First-principles data

TiZnAl (space group P63/mmc), -1% uniaxial strain along [1-100] / DFT-LDA / energy relative to the unstrained cell: 1.083 meV/atom / uniaxial stress, positive in tension: -2.219 GPa
CdHgO2 (space group I-42d) / DFT (PBEsol) / formation energy: -0.6 eV per atom
MgAs4O8 (space group P-1) / r2SCAN+D3(BJ) (remark: doubtful: it relaxed to a cell whose proportions differ from the given one's by over 8%) / volume: 14 Å³ per atom
monoclinic CdHg₃Mg₄S₂Se₆ (space group No. 8), +1% [010] uniaxial strain / HSE06 hybrid DFT / volume: 27 Å³ per atom
monoclinic Fe₂Co₅Ni₃ (space group No. 12) / r2SCAN meta-GGA / net magnetic moment: 1.6 μB per atom
orthorhombic SnGe₃Se₃Te (space group No. 38) / TASK / median energy of the optical transitions: 2.200 eV
cubic NiMgAs (space group No. 216) / DFT (PBEsol) / elastic constant C44: 42.18 GPa / Poisson's ratio (Hill average): 0.319 / longitudinal speed of sound in a polycrystal: 5.324 km/s / transverse speed of sound in a polycrystal: 2.743 km/s / elastic Debye temperature: 365.8 K
cubic MoO₂ (space group No. 225) / MACE-MPA-0 (machine-learned potential) / energy relative to the Pa-3 structure: 0.70 meV/atom
rhombohedral FeZnTi₂O₆ (space group No. 146) / DFT (PBEsol) / volume: 10 Å³ per atom
tetragonal ZnGeAs₂ (space group No. 115) / DFT (PBEsol) / elastic constant C33: 103.7 GPa / elastic constant C44: 49.14 GPa / Poisson's ratio (Hill average): 0.269 / longitudinal speed of sound in a polycrystal: 4.708 km/s / transverse speed of sound in a polycrystal: 2.646 km/s / elastic Debye temperature: 310.7 K [lab value: ZnGeAs2 (I-42d): transverse speed of sound 2.73 km/s, Debye temperature 263 K (from elastic constants)]
tetragonal Cs₂NiBr₅ (space group No. 123) / r2SCAN meta-GGA / net magnetic moment: 0.0 μB per atom
trigonal CoCu₃Al₆ (space group No. 156) / WC / calculated band gap: 0.0 eV